a free-standing (010) film of 4 cation layers cut from polar orthorhombic (Pca21) HfO2, polar axis c, with 2 × (O replaced by 2 F) on each face per 26 Å² cell
functional: r2SCAN+rVV10
remark: not checked against measurements; it may have no barrier to the lower form; only metastable
interlayer spacing between cation layers 1 and 2 (numbered from the surface with the higher vacuum level): 2.308 Å
interlayer spacing between cation layers 2 and 3 (numbered from the surface with the higher vacuum level): 2.660 Å
interlayer spacing between cation layers 3 and 4 (numbered from the surface with the higher vacuum level): 2.535 Å

free-standing (001) slab of monoclinic (P21/c) ZrO2 with 6 cation layers, with 1 × (O replaced by 2 Cl) on each face per 27 Å² cell
functional: r2SCAN+rVV10
remark: not checked against measurements
separation of cation layers 1 and 2 (layer 1 outermost, mean of the two faces): 2.396 Å
separation of cation layers 2 and 3 (layer 1 outermost, mean of the two faces): 2.532 Å
separation of cation layers 3 and 4 (layer 1 outermost, mean of the two faces): 2.556 Å